First-principles data

SrMn$_2$(PO$_4$)$_2$ (R$\bar{3}$) was studied in r2SCAN+U, where its root-mean-square displacement of oxygen along the c axis at 298 K equals 0.102 Å and its rms thermal displacement of O atoms normal to the c axis at 298 K equals 0.093 Å.